Computed values

When NbO (Pm-3m) (+1% uniaxial strain along [111]) is calculated with DFT (PBEsol) (remark: without LO-TO splitting), the highest-frequency Γ mode without LO–TO splitting is 503 cm-1.
We ran SevenNet-0 (machine-learned potential) on Y₂AsTe (No. 160) (remark: without LO-TO splitting) and found that its highest-frequency Γ mode without LO–TO splitting is 172 cm-1.
When Cu₂CaSi (No. 166) is calculated with PET-MAD-S 1.6 (machine-learned potential), the softest optical mode frequency at q = 0 (negative if unstable) is 119.5 cm-1.
When Zn₂Au₈ScHf (No. 2) is calculated with hybrid DFT (HSE06), the ΔE_f is -0.46 eV per atom.